CdMgSe2 (P4/mmm), on the lattice of CdMgS2; LDA; density of electronic states g(E) within roughly 0.2 eV on either side of the Fermi level 0.134 states/eV per atom